Computed values

We ran r2SCAN+rVV10 on NaYSi(010) surface (Cmcm) and found that its surface energy is 0.29 J/m².